A neutral vacancy on the Zn sublattice (V_Zn) (site 1 of 3) in Zn₃Al₂O₆ (space group R3m, No. 160) (periodic cell with 44 atoms) was studied in DFT (r2SCAN), where its cell spin magnetic moment equals 1.965 μ_B and its largest local magnetic moment (spin contribution) equals 0.482 μ_B. Au incorporated on the Zn sublattice (Au_Zn) (site 2 of 4) in HgZn₂SeTe₂ (space group P3m1, No. 156) (substituted fraction x = 1/12) was studied in DFT-PBEsol (remark: doubtful), where its cell spin magnetic moment equals 0.169 μ_B and its largest local magnetic moment (spin contribution) equals 0.012 μ_B. Within DFT (r2SCAN), a neutral Ga vacancy in GaAl4N5 (space group Cm) (50-atom cell) is found to have a cell spin magnetic moment of 3 μ_B and a largest local magnetic moment (spin contribution) of 0.545 μ_B. A neutral Tl-on-I antisite defect (Tl_I) in a sheet of AcTlI (periodic cell with 24 atoms) was studied in DFT-PBEsol, where its cell spin magnetic moment equals 2 μ_B and its largest local magnetic moment (spin contribution) equals 0.566 μ_B. Cl incorporated on the S sublattice (Cl_S) (site 2 of 3) in AlPS₃Se (space group P1, No. 1) (substituted fraction x = 1/18) was studied in MGGAC, where its cell spin magnetic moment equals 1.012 μ_B and its largest local magnetic moment (spin contribution) equals 0.275 μ_B. Co incorporated on the Ga sublattice (Co_Ga) in AgGaTe₂ (space group I4̄2d, No. 122) (substituted fraction x = 1/8) was studied in AM05 (remark: doubtful: the moment doesn't fit the electron count, so bands are partly filled on this k-mesh), where its cell spin magnetic moment equals 2.211 μ_B and its largest local magnetic moment (spin contribution) equals 1.689 μ_B. Within OFR2, Y incorporated on the Sn sublattice (Y_Sn) in perovskite BaSnO₃ (substituted fraction x = 1/8) (remark: doubtful) is found to have a cell spin magnetic moment of 0.001 μ_B and a largest local magnetic moment (spin contribution) of 0.000 μ_B. Within r2SCAN+D3(BJ), a neutral vacancy on the Li sublattice (V_Li) (6-fold site) in Li₂CuRhO₄ (space group P2/m, No. 10) (periodic cell with 32 atoms) is found to have a cell spin magnetic moment of 1 μ_B and a largest local magnetic moment (spin contribution) of 0.506 μ_B. Ga incorporated on the Ge sublattice (Ga_Ge) in Bi₂Ge₃O₉ (space group P6₃/m, No. 176) (substituted fraction x = 1/6) was studied in DFT-PBEsol (remark: doubtful), where its cell spin magnetic moment equals 0.412 μ_B and its largest local magnetic moment (spin contribution) equals 0.038 μ_B. Within r2SCAN+rVV10, a neutral vacancy on the H sublattice (V_H) in TaTe₂H (space group R3m, No. 160) (periodic cell with 28 atoms) is found to have a cell spin magnetic moment of 0.987 μ_B and a largest local magnetic moment (spin contribution) of 0.119 μ_B. Within r2SCAN-L, Cl incorporated on the F sublattice (Cl_F) in elpasolite-type K₂LiFeF₆ (substituted fraction x = 1/24) is found to have a cell spin magnetic moment of 20 μ_B and a largest local magnetic moment (spin contribution) of 4.135 μ_B. Hg incorporated on the Na sublattice (Hg_Na) in NaAgF₂ (space group R3̄m, No. 166) (substituted fraction x = 1/7) was studied in DFT-PBEsol (remark: doubtful), where its cell spin magnetic moment equals 0.407 μ_B and its largest local magnetic moment (spin contribution) equals 0.087 μ_B. Within hybrid DFT (HSE06), Br substituting for O (2-fold site) in Sr3V2O8 (space group R-3m) (1 in 16) is found to have a cell spin magnetic moment of 1 μ_B and a largest local magnetic moment (spin contribution) of 0.927 μ_B. Sb incorporated on the S sublattice (Sb_S) (next to 2 Te and 1 Zr) in a sheet of ZrTeS₄ (substituted fraction x = 1/48) was studied in HLE17, where its cell spin magnetic moment equals 1 μ_B and its largest local magnetic moment (spin contribution) equals 0.350 μ_B. Bi substituting for S in ZrSSe (space group P63mc) (1 in 8) was studied in rVV10 (remark: doubtful), where its cell spin magnetic moment equals 0.444 μ_B and its largest local magnetic moment (spin contribution) equals 0.137 μ_B. Li substituting for Nb in B-Nb2O5 (space group C2/c) (1 in 8) was studied in r2SCAN-L, where its cell spin magnetic moment equals 4 μ_B and its largest local magnetic moment (spin contribution) equals 1.162 μ_B. Within DFT (r2SCAN), Au incorporated on the Mg sublattice (Au_Mg) (site 2 of 2) in MgS (space group Pmmn, No. 59) (substituted fraction x = 1/24) is found to have a cell spin magnetic moment of 1 μ_B and a largest local magnetic moment (spin contribution) of 0.288 μ_B. Bi incorporated on the S sublattice (Bi_S) in KMgCuS₂ (space group P1̄, No. 2) (substituted fraction x = 1/12) was studied in DFT (r2SCAN), where its cell spin magnetic moment equals 1 μ_B and its largest local magnetic moment (spin contribution) equals 0.173 μ_B. Within LDA+U, Co incorporated on the W sublattice (Co_W) in wolframite-type MgWO₄ (space group P2/c, No. 13) (dopant: Co, 12.5%) is found to have a cell spin magnetic moment of 3 μ_B and a largest local magnetic moment (spin contribution) of 1.309 μ_B. Within LAK, Br incorporated on the Se sublattice (Br_Se) in Ag₃NO₃Se (space group R3c, No. 161) (substituted fraction x = 1/4) is found to have a cell spin magnetic moment of 1 μ_B and a largest local magnetic moment (spin contribution) of 0.204 μ_B. A neutral vacancy on the N sublattice (V_N) in YInAl₂N₄ (space group I4̄, No. 82) (periodic cell with 40 atoms) was studied in DFT-PBEsol, where its cell spin magnetic moment equals 1 μ_B and its largest local magnetic moment (spin contribution) equals 0.049 μ_B. Within DFT-PBEsol, Nb substituting for Al in zinc-blende AlAs (space group F-43m) (1 in 27) is found to have a cell spin magnetic moment of 2 μ_B and a largest local magnetic moment (spin contribution) of 1.167 μ_B. Sc incorporated on the Zn sublattice (Sc_Zn) in cubic ZnO₂ (substituted fraction x = 1/16) was studied in MS-PBEl, where its cell spin magnetic moment equals 1 μ_B and its largest local magnetic moment (spin contribution) equals 0.150 μ_B. Within r2SCAN+rVV10, a neutral Li interstitial in double perovskite Ba2MoNiO6 (space group Fm-3m) (40-atom cell) (remark: not the ground state) is found to have a cell spin magnetic moment of 9 μ_B and a largest local magnetic moment (spin contribution) of 1.698 μ_B.